Computed values

With EAM (force field), we obtain for the Co6Ni3Cu (1 1 0) surface [Amm2] (7.6 Å thin film) a surface energy γ of 2.17 J m⁻².
With DFT-HSE06, we obtain for the (11-20) surface of delafossite CuAlO2 [R-3m] (8.5 Å film) a surface energy γ of 1.31 J m⁻².
With r2SCAN+SOC, we obtain for the YCu2As2 (11-20) surface [P-3m1] (8.1 Å thin film) (remark: doubtful: it includes the strain energy of another functional's geometry) a surface energy γ of 0.96 J m⁻².
With DFT-PBEsol, we obtain for the (10-10) surface of Sc4Au3Ge [R-3m] (4.1 Å film) a surface energy γ of 1.36 J m⁻².
With DFT-HSE06, we obtain for the (110) surface of Ta3In [P4/mmm] (9.6 Å film) (remark: doubtful: it includes the strain energy of another functional's geometry) a surface energy γ of 2.12 J m⁻².
With PET-OMat-S (machine-learned potential), we obtain for the GaAl2Sb3 (0 1 0) surface [Cc] (13.0 Å thin film) a surface energy γ of 0.49 J m⁻².
Calculations on the RbCaCO3F (11-20) surface [P-6m2] (10.2 Å thin film) with HSE12 (remark: doubtful: it includes the strain energy of another functional's geometry) yield a surface energy γ of 0.40 J m⁻².
Calculations on the Na2TlNbO4 (1 0 0) surface [I-42m] (14.7 Å thin film) with MACE-MPA-0 (machine-learned potential) yield a surface energy γ of 0.49 J m⁻².
Calculations on the SrAuAs (11-20) surface [P-6m2] (6.7 Å thin film) with DFT-HSE06 (remark: doubtful: it includes the strain energy of another functional's geometry) yield a surface energy γ of 0.80 J m⁻².
With r2SCAN+rVV10, we obtain for the Sc2TiRu3Si3 (0 1 0) surface [Amm2] (5.8 Å thin film) a surface energy γ of 2.56 J m⁻².
Calculations on the (110) surface of rock-salt SnAs [Fm-3m] (4.0 Å film) with DFT-PBEsol yield a surface energy γ of 0.48 J m⁻².
With SevenNet-0 (machine-learned potential), we obtain for the YCo2P2 (1 0 0) surface [P4/nmm] (7.7 Å thin film) a surface energy γ of 1.10 J m⁻².